First-principles data

At the HSE06+D3 level, an isolated sheet of monoclinic CaOCl in C2/m (layer count 3) shows a ⟨dNN⟩ of 2.195 angstrom, a thickness between the outermost atoms of 23.46 angstrom and a mean interlayer spacing ⟨d⟩ of 8.852 angstrom.

At the r²SCAN level, a neutral La vacancy (next to 3 Ir and 3 Te) in rhombohedral La₈Ir₃Te₄Se in R3̄m (periodic cell with 32 atoms) shows an electronic density of states near the Fermi level (within about 0.4 eV) of 0.627 states/eV per atom.

According to r²SCAN, CuMoO₄-III in P1̄ (remark: not the ground state) has a maximum spin magnetic moment on a single atom of 0.686 μB.

According to HSE, the tetragonal ZrVSb(100) surface in I4/mmm (8.0 Å thin film) (remark: doubtful: it includes the strain energy of another functional's geometry) has a surface formation energy of 1.7 J/m².